Simulation summary

| Compound | Symmetry | Functional | Result |
|---|---|---|---|
| NiCrCaP<sub>2</sub> | I-4m2, #119 | r2SCAN | avg. Bader charge (Ca) 1.45 e; avg. Bader charge (Cr) 0.90 e; avg. Bader charge (Ni) -0.02 e; avg. Bader charge (P) -1.17 e |
| PbRb<sub>2</sub>Br<sub>4</sub> | Pbam, #55 | r²SCAN+rVV10 | number of 4p electrons per rubidium atom in filled states 6.0; band center ε_4p − E<sub>VBM</sub> of occupied Rb states -9.54 eV; number of 6s electrons per lead atom in filled states 2.0; band center ε_6s − E<sub>VBM</sub> of occupied Pb states -6.43 eV; number of 6p electrons per lead atom in filled states 1.4; number of 4p electrons per bromine atom in filled states 5.6 |